Simulation summary

Sc2Cu2GeSn (space group P3m1, No. 156) by rMS-RPBEl => N(E) within ~0.2 eV of E_F 0.192 states/eV per atom
Ti4AgSiN2 (space group P-6m2, No. 187) by r2SCAN+SOC => N(E) within ~0.2 eV of E_F 0.423 states/eV per atom
VAg2 (space group Cmcm, No. 63) by DFT-LDA (remark: not the ground state) => N(E) within ~0.2 eV of E_F 1.083 states/eV per atom, largest single-site spin moment (m_max) 0.000 Bohr magnetons
PtPd5 (space group P-6m2, No. 187) by rVV10 => N(E) within ~0.2 eV of E_F 2.467 states/eV per atom
ScZrN (space group P-6m2, No. 187) by r²SCAN => N(E) within ~0.2 eV of E_F 0.336 states/eV per atom, direction-averaged Drude plasma frequency 2.179 eV, intraband plasma frequency ω_p (E ∥ ab) 2.485 eV, ω_p ∥ c 1.374 eV, directionally averaged resistivity–mean free path product 34.90 10⁻¹⁶ Ω m², resistivity–mean free path product in the basal plane 29.44 10⁻¹⁶ Ω m²
ScCu4Au (space group F-43m, No. 216) by DFT-LDA => N(E) within ~0.2 eV of E_F 0.561 states/eV per atom
HfZr2Al (space group I4/mmm, No. 139) by r2SCAN+SOC => N(E) within ~0.2 eV of E_F 0.774 states/eV per atom, mean magnitude of the group velocity on the Fermi surface 3.399 10⁵ m/s
PdCuAl2 (space group Fm-3m) by GGA-PBEsol => N(E) within ~0.2 eV of E_F 0.205 states/eV per atom, mean magnitude of the group velocity on the Fermi surface 11.95 10⁵ m/s, direction-averaged Drude plasma frequency 7.551 eV, directionally averaged resistivity–mean free path product 10.22 10⁻¹⁶ Ω m²
MnCo2Pd (space group P4mm), at 3 GPa by r²SCAN => N(E) within ~0.2 eV of E_F 0.649 states/eV per atom, mean magnitude of the group velocity on the Fermi surface 3.273 10⁵ m/s, DOS spin polarization near E_F -58.74 %, largest single-site spin moment (m_max) 3.809 Bohr magnetons
Sc4TiN4 (space group I4/m, No. 87) by DFT-LDA => N(E) within ~0.2 eV of E_F 0.385 states/eV per atom
AgCuAl4 (space group P3m1, No. 156) by MS-B86bl (remark: doubtful) => N(E) within ~0.2 eV of E_F 0.331 states/eV per atom
LaPdBi2 (space group P4/nmm, No. 129) by GGA-PBEsol => N(E) within ~0.2 eV of E_F 0.638 states/eV per atom
La2Y2PSbBi2 (space group P2/m, No. 10), +2.4% biaxial (100) strain at constant perpendicular cell length by r²SCAN => N(E) within ~0.2 eV of E_F 0.102 states/eV per atom, energy relative to the unstrained structure 14.85 meV per atom, average in-plane normal stress (+ tensile, − compressive) 3.015 GPa
Al2SbAs (space group P4/mmm, No. 123) by HSE => N(E) within ~0.2 eV of E_F 0.385 states/eV per atom, mean magnitude of the group velocity on the Fermi surface 7.583 10⁵ m/s
MoCo2 (space group Cmcm, No. 63), pressurized to 10 GPa by GGA-PBEsol => N(E) within ~0.2 eV of E_F 1.064 states/eV per atom
HfNbPtS6 (space group P3m1, No. 156), keeping the HfTiPtS6 lattice by HSE => N(E) within ~0.2 eV of E_F 0.187 states/eV per atom
Sr2Ir (space group Fm-3m, No. 225) by TM (remark: doubtful: the average over energy may be far from the value at the Fermi level itself, and can even change the other way) => N(E) within ~0.2 eV of E_F 0.912 states/eV per atom
TaRu3 (space group P63/mmc, No. 194) by vdW-DF-C09 => N(E) within ~0.2 eV of E_F 1.249 states/eV per atom
Ti2AgNiAl2 (space group P-6m2) by HISS => N(E) within ~0.2 eV of E_F 0.600 states/eV per atom
LaRuIrP2 (space group I-4m2, No. 119) by GGA-PBEsol => N(E) within ~0.2 eV of E_F 0.421 states/eV per atom, arithmetic mean of the Voigt and Reuss shear moduli 54.56 GPa, Young's modulus (Voigt–Reuss–Hill average) 143.9 GPa, second-order elastic constant C11 301.8 GPa, second-order elastic constant C12 130.4 GPa, second-order elastic constant C13 80.64 GPa
ZrSb2 (space group P4/nmm) by MS1 => N(E) within ~0.2 eV of E_F 0.403 states/eV per atom
Ta3Al5 (space group Pmmm, No. 47) by TM => N(E) within ~0.2 eV of E_F 0.484 states/eV per atom
MnSiAl (space group P42/mmc, No. 131) by v2-sregTM => N(E) within ~0.2 eV of E_F 0.432 states/eV per atom, DOS spin polarization near E_F 4.66 %, largest single-site spin moment (m_max) 1.183 Bohr magnetons
AgGeSb (space group F-43m, No. 216), keeping the AgSnSb lattice by GGA-PBEsol => N(E) within ~0.2 eV of E_F 0.294 states/eV per atom, mean magnitude of the group velocity on the Fermi surface 5.967 10⁵ m/s
Sn2SeTe (space group Pmmn, No. 59) by SCAN => N(E) within ~0.2 eV of E_F 0.138 states/eV per atom
HfAg2Au (space group I4/mmm) by WC => N(E) within ~0.2 eV of E_F 0.531 states/eV per atom, mean magnitude of the group velocity on the Fermi surface 4.705 10⁵ m/s
Sn2SSeTe2 (space group R3m) by HLE17 => N(E) within ~0.2 eV of E_F 0.717 states/eV per atom
Ti2NbSi2 (space group P4/mbm, No. 127), [110] axis strained uniaxially by +3% by WC => N(E) within ~0.2 eV of E_F 0.474 states/eV per atom, energy relative to the unstrained structure 11.27 meV per atom, tension-positive uniaxial stress 7.688 GPa
Sn3S3Se2Te (space group P3m1, No. 156) by DFT-LDA => N(E) within ~0.2 eV of E_F 0.212 states/eV per atom
RbMnSe2 (space group I-4m2) by r²SCAN => N(E) within ~0.2 eV of E_F 0.429 states/eV per atom, mean magnitude of the group velocity on the Fermi surface 3.297 10⁵ m/s, DOS spin polarization near E_F 100 %, largest single-site spin moment (m_max) 4.075 Bohr magnetons
Ti2CAs (space group P63/mmc) by HSE => N(E) within ~0.2 eV of E_F 0.507 states/eV per atom
Ta2NbC2Si (space group I4mm) by GGA-PBEsol => N(E) within ~0.2 eV of E_F 0.284 states/eV per atom, arithmetic mean of the Voigt and Reuss shear moduli 109.4 GPa, Young's modulus (Voigt–Reuss–Hill average) 280.3 GPa, second-order elastic constant C11 414.8 GPa, second-order elastic constant C12 191.3 GPa, second-order elastic constant C13 108.0 GPa